Simulation summary

Crystal	Symmetry	Case	Theory	Remark	Result
amorphous GaZnO_x (Ga/Zn = 1/5)	-	Zn atom (bonded to 4 O at 1.98 to 2.08 Å), no defects, quench #6	r²SCAN	such values missed their lab check; a learned potential made the glass	⁶⁷Zn quadrupole coupling constant (C_Q) -13.8 MHz; η (EFG) 0.44
glassy InGaZnO4	-	O atom (bonded to 1 In and 3 Zn; 2.79 Å from the defect) at an O vacancy holding two H (charge 0; as one H on metal and a hydroxyl; the missing O was bonded to 3 In; nearest metals In at 2.0 Å, In at 2.2 Å, In at 2.3 Å, Zn at 3.0 Å and In at 3.2 Å)	r²SCAN	not checked against measurements; a learned potential made the glass; includes a lasting rearrangement of the glass; with the core hole its sign may differ	initial-state ΔBE(O 1s) vs. the O mean in the defect-free film 0.32 eV; initial-state chemical shift of the O 1s XPS binding energy from the same atom's defect-free value 0.12 eV
OH/H-terminated Ge(100)-(2×1) (one of each per dimer, all OH on the same side of the dimer row)	-	Si atom (in Cl2HSi; bonded to H and 2 Cl, and to O of the surface) of reacted SiH2Cl2 (split into Cl2H2OSi (with OH from the slab, with no bond to the surface) and H (on Ge)), adsorbed at an areal density of 0.78/nm²	PBEsol ΔSCF on r2SCAN+rVV10 geometries	not checked against measurements; other products may be lower	Si 2p3/2 binding energy shift with respect to Si bound to 2 H and 2 Cl atoms in gaseous SiH2Cl2 -1.27 eV
fluorinated (-111) facet of m-HfO2 carrying 18.3 F per square nanometre	-	reaction Hf(CH3COO)2* + F* + CH3COOH(g) → Hf(CH3COO)3* + HF(g) at a top Hf atom (originally bonded to 6 F; already out on the surface, 6.3 Å from its lattice site), reconstructed surface, 1.31 nm² cell	HSE06-D3(BJ)//r2SCAN+rVV10	not checked against measurements; includes a rearrangement of the surface; the last uptake includes an O atom's return to its site; the surface has many rebuilt forms, and lower ones may exist; the surface is metastable, as it has a lower form	ΔE_rxn for the ligand-uptake step -0.45 eV
S at the coincidence interface of Mo(110) with N-terminated WC-type TaN(0001)	-	one solute atom per 1.05 nm², matched at 15:14 surface cells, rotated by 0.4°, TaN strained by 1.4% and -0.7%	RPBE	the same calculation in r2SCAN missed its lab check; an idealized interface, with no sites tried inside the TaN; the fracture surfaces are metastable	Rice-Wang ΔW_sep per solute, solute retained on the cleaved TaN surface (< 0 embrittling) -1.93 eV
cyclo[CCHCHCH(O)CHCH]_ad + O_ad → cyclo[CCCHCH(O)CHCH]_ad + OH_ad on the (100) surface of Ir	-	-	optB88-vdW//rev-vdW-DF2	the same calculation in rev-vdW-DF2 missed its lab check; the barrier may be too low, as DFT didn't follow the whole path	activation energy E_a (reference: reactants adsorbed separately) 1.34 eV
zircon-type HfSiO4	-	substitutional zinc on the hafnium site (ZnHf), total magnetization (μB): 0 for q = 0, 1 for q = -1, metastable minimum for q = -1	r²SCAN	the spin is unsure; one charge is never the lowest (negative U); less sure for a partly filled level	configuration coordinate displacement ΔQ for the 0/-1 transition 6.64 amu^½ Å; largest shift in atomic position between the relaxed 0 and -1 charge states 0.93 Å
Ge-O bond-breaking reaction in aqueous etching of Ge silicate by the F⁻ ion (cluster model GeF3-OSi(OH)3)	-	3 added explicit waters, c(etchant) = 1 mol/L, along the associative path	ωB97M-V/SMD//B3LYP-D4	this method missed its lab check; no saddle was found, so a constrained structure stands in for it	electronic energy of the first transition state (Ge-F bond formation) relative to the separated reactants -62.7 kJ/mol
reaction CO* → C* + O* on Si-terminated tetragonal WSi2(112) precovered with 9.6 CO per nm²	-	supercell area of 1.24 nm²	harmonic transition-state theory on optB88-vdW//rev-vdW-DF2	the same calculation in rev-vdW-DF2 missed its lab check on clean surfaces' barriers; the surface itself rearranges; an adsorbed state may be short-lived; the layer has a lower arrangement that the search missed; the search may have missed a lower arrangement of the layer; may include a further rebuilding of the surface; the layer is metastable	decadic logarithm of the forward rate coefficient in s⁻¹ at 200 °C 3.3; decadic logarithm of the forward rate coefficient in s⁻¹ at 300 °C 4.8; decadic logarithm of the forward rate coefficient in s⁻¹ at 400 °C 5.9
atomic S on the Si-terminated C49-TiSi2(021) surface	-	axes a < c < b, 1.2 S atoms/nm², most stable site	rev-vdW-DF2	this method missed its lab check on pure metals; the real surface would probably be partly covered by its own adatoms	adsorption energy E_ad of sulfur with μ_S = E(H2S) − E(H2) (gas-phase molecules, E_ad < 0 exothermic) -2.00 eV
RuSi	Pm-3m, cubic	sheared along [1-11] on (110), cell otherwise free to relax	r²SCAN	past the first instability in r2SCAN	true (Cauchy) shear stress when sheared by 14% 17.1 GPa; true (Cauchy) shear stress when sheared by 17.5% 18.8 GPa; true (Cauchy) shear stress when sheared by 19.8% 19.0 GPa; true (Cauchy) shear stress when sheared by 21% 18.9 GPa; true (Cauchy) shear stress when sheared by 22.8% 18.6 GPa; true (Cauchy) shear stress when sheared by 24.5% 18.1 GPa
the gas-phase protolysis Sc(MeCp)3 + CH3OH → Sc(CH3O)(MeCp)2 + MeCpH	-	MeCpH: 1-methylcyclopentadiene	ωB97X-D3(BJ)	-	d(Sc–O) of the new bond in the first product 1.90 Å; Mayer bond order of the new Sc-O bond in the first product 0.88; Hirshfeld charge of Sc in the first product 0.48 e; newly formed H–C bond distance in product 2 1.11 Å; Mayer bond order of the new H-C bond in the second product 0.92
aqueous oxidation of the SiH(OH)-Si back bond at an edge site of an H-capped Si10 cluster modelling silicon (100), by H2O2 with HCl	-	stepwise oxidation mechanism, with 3 additional explicit waters, etchant as a preformed complex at 1 M	ωB97M-V/C-PCM//B3LYP-D4	this method missed its lab check	ΔG(separated reactants → reactant complex) at 25 °C 22.6 kJ/mol; free energy of the adduct intermediate relative to the isolated reactants at 25 °C 48.4 kJ/mol; ΔG‡ of TS2 measured from the separated reactants at 25 °C (Si–O formation with Si–Si and O–O scission and 2 H transfers) 107.8 kJ/mol; ΔG of the product complex vs. separated reactants (25 °C) -496.0 kJ/mol
rearranged form of bare monoclinic ZrO2(001), after replacing 2.8 O per nm² by S	-	1.07 nm² supercell	r2SCAN+rVV10	-	avg. Bader partial charge, added S on 2 Zr -1.16 e; d_S-Zr (avg.), added S bound to 2 Zr 2.529 Å
HfO2	Pca21, orthorhombic	vacancy-yttrium pair (VO–YHf), charge +2, spin 1/2, on the O site with 3 Hf at a mean 2.10 Å, about C1 symmetry, nucleus: Hf with 7 O at 2.08 to 2.23 Å, 2.11 Å from the atom with the most spin	HSE	the electron may be partly the host's own	net spin within the atom's Voronoi cell -0.007 electrons; p-projected spin magnetization within the atom's PAW sphere -0.001 electrons; N_d↑ − N_d↓ in the atom's PAW sphere -0.007 electrons
bare GaN(10-10) surface	-	surface Ga atom (bonded to 3 N, and to N of the adsorbate; 0.1 Å below the adsorbate-free surface's top heavy atom) beside intact adsorbed HNMe2, adsorbed at an areal density of 1.01/nm²	r2SCAN ΔSCF on r2SCAN+rVV10 geometries	its lab check passed, but had no case like this; its calibration, in a metal, may not carry over	Ga 2p3/2 BE (vs. E_vac of the adsorbate-free surface, one-point calibration to experiment) 1121.79 eV
gas-phase abstraction Ir(MeCp)(chd) + O → Ir(cyclo[CH2CHCHCHCHCH])(MeCp) + OH	-	chd: 1,3-cyclohexadiene	ωB97M-V//ωB97X-D3(BJ)	this method missed its lab check on transition metals' reaction enthalpies	Δ_rH(298 K) -53.5 kJ/mol; reaction free energy ΔG at 100 °C and 1 bar -65.6 kJ/mol; reaction free energy ΔG at 200 °C and 1 bar -69.2 kJ/mol; reaction free energy ΔG at 300 °C and 1 bar -73.1 kJ/mol; reaction free energy ΔG at 400 °C and 1 bar -77.0 kJ/mol
H2 adsorbed on a (110) molybdenum surface already carrying 2.3 ethylcyclopentadienyl ligands per square nanometer	-	supercell area of 1.75 nm²	rev-vdW-DF2	an adsorbed state may be short-lived; it may split as it lands	shortest H–Mo bond length between adsorbate and surface 1.85 Å; intramolecular H–H bond length of the adsorbed species 0.89 Å
reaction ScCp2Cl(g) + 2 SiH4(g) → ScSi(s) + 2 CpH(g) + SiH3Cl(g) + 3/2 H2(g)	-	-	RPBE//rev-vdW-DF2	this method missed its lab check, putting depositions too far uphill	ZPE-uncorrected reaction energy (electronic energies only) 1.55 eV; Gibbs reaction energy at 200 °C, all gases at 1 bar each 0.63 eV; Gibbs reaction energy at 300 °C, all gases at 1 bar each 0.44 eV; Gibbs reaction energy at 400 °C, all gases at 1 bar each 0.24 eV
CH2CCH2 adsorbed on Ni-terminated δ-Ni2Si(100) (axes b < a < c) precovered with 7.6 Si per nm²	-	1.05 nm² cell	rev-vdW-DF2	-	net charge of the adsorbed species by Bader analysis -1.32 e; adsorption-induced work function change -0.48 eV; highest unscaled harmonic adsorbate frequency ω_max 3097 1/cm
cubic perovskite TiSrO3	-	substitutional indium on the titanium site (InTi)	HSE	not checked against measurements	highest thermodynamically stable charge state 1 e; lowest charge state that is stable -1 e
bare Cu(100)	-	ordered monolayer of the sulfonic acid C10H5F17O3S (R-SO3H → RSO3* + ½ H2, R = 1H,1H,2H,2H-perfluorodecyl)	BEEF-vdW on rev-vdW-DF2 geometries	this kind of calculation missed its lab check	grafting density giving the lowest per-molecule energy (of 2.25, 2.63 and 3.16) 2.63 molecules/nm²
ZnSe	F-43m	in shear on (111) along [11-2], other stresses relaxed	HSE06 on r2SCAN geometries	the same calculation in r2SCAN missed its lab check; another distortion may set in much earlier	ideal shear strength (estimated at the r2SCAN peak strain) 5.18 GPa
bulk CoO crystal	Fm-3m	etch reaction CoO(s) + 2 HCl(g) + NH3(g) → CoCl2(NH3)(g) + H2O(g)	RPBE//r2SCAN+rVV10	only r2SCAN+rVV10 has a lab check's verdict	net reaction energy per atom removed -1.38 eV
interstitial H near the interfaces of Hf0.5Zr0.5O2 over SiO2 on Si(001)	-	in amorphous SiO2, 0.7 Å from interface 1 (SiO2 on the top Si(001) surface), bonded to 2 Si for q = +1 and 1 Si for q = -1	HSE	one site in one model; a metastable level; its rebonding leaves an atom further out short of a bond; not converged with the cell's size; its depth differs with its charge; this method missed its lab check; includes rebonding	vertical transition level relative to the Si valence band maximum, q = 0 → -1 1.34 eV; reorganisation energy released in charge state -1 after vertical charge transition from 0 0.65 eV; configuration coordinate displacement ΔQ for the 0/-1 transition 19.5 amu^½ Å
hydroxylated α-Al2O3(1-102), with 4.1 terminal OH and 4.1 bridging OH per nm², after adsorbing 4.9 HCl per nm²	-	1.22 nm² supercell	r2SCAN+rVV10	the starting surface has a lower form	initial mean Bader charge of surface Al later bonded to 1 added Cl 2.58 e; Q_Bader (mean, after modification) of surface Al bonded to 1 added Cl 2.58 e; mean d(Al–O) of intact back bonds, pre-modification, surface Al receiving 1 added Cl 1.884 Å; mean Al–O back-bond length after modification, intact back bonds of surface Al bonded to 1 added Cl 1.921 Å
β-Si3N4(0001) with NH2 and NH coverages of 6.0 and 6.0 nm⁻²	-	band of the N-H stretch of NH bonded to two Si (one mode per cell) at the reacting site after the step N-H* + B2H6 → N-B2H5* + H2, 1.5 nm² surface cell	rev-vdW-DF2	not checked against measurements; the product may have lower forms	absolute IR intensity A per cell (E-field perpendicular to the surface) 13 km/mol
glassy In2O3	-	In atom (bonded to 6 O; 2.53 Å from the defect) at an O vacancy (charge +2; the missing O was bonded to 4 In; nearest metals In at 2.4 Å, In at 2.4 Å, In at 2.4 Å, In at 2.5 Å and In at 3.1 Å)	r²SCAN	not checked against measurements; a learned potential made the glass; without the cell's charged background, about 0.2 eV higher per unit of positive charge; with the core hole its sign may differ	initial-state ΔBE(In 1s) vs. the In mean in the defect-free film 0.23 eV; initial-state chemical shift of the In 1s XPS binding energy from the same atom's defect-free value 0.11 eV
InP	F-43m, cubic	substitutional Ni on the In site at a perfect screw dislocation, Burgers vector 1/2⟨110⟩, line along ⟨110⟩, core structure: glide set, reconstructed with a double period, one defect per 16.7 Å of line	HSE06 on r2SCAN geometries	not checked against measurements	most stable charge state at the dislocation core with the Fermi level at mid-gap 0.00 e; ground-state charge of the defect in bulk material away from the dislocation, E_F at the middle of the band gap -1 e; (+1/0) transition level above the bulk valence band maximum for the defect at the dislocation core 0.63 eV; ε(0/-1) − E_VBM in the bulk 0.23 eV
acid hydrolysis of the Si–O bond in the SiO2 cluster model Si(OH)F2-OSiH3 by aqueous H3O⁺	-	1 further explicit water, [etchant] = 1 M, associative path, not the lowest found	DLPNO-CCSD(T)/CBS//B3LYP-D4 plus ωB97M-V/SMD solvation	this method missed its lab check; with so few waters the barrier may be far off	effective activation Gibbs energy at 25 °C (maximum rise above the lowest preceding minimum, reactants included) 106.5 kJ/mol
surface-bound S atom on the Si-terminated NiSi2(111) slab	-	2.0 S/nm², most stable site	RPBE on rescaled rev-vdW-DF2 geometries	the same calculation in rev-vdW-DF2 missed its lab check on pure metals	adsorption energy E_ad of sulfur with μ_S = E(H2S) − E(H2) (gas-phase molecules, E_ad < 0 exothermic) -0.55 eV
second intermediate in the aqueous cleavage of the Si-N bond of Si(SiH3)2(NH2)-NHSiH3 (a cluster model of silicon-rich nitride) by water	-	3 further explicit waters, in pure water, associative path; at this point: adduct	ωB97M-V/SMD//B3LYP-D4	-	Si-N Wiberg bond order (bond to the leaving group) 0.36; IAO charge on the central Si atom 0.94 e; intrinsic atomic orbital (IAO) charge of the departing nitrogen -0.95 e; Wiberg bond index (WBI) for the new Si-O bond 0.79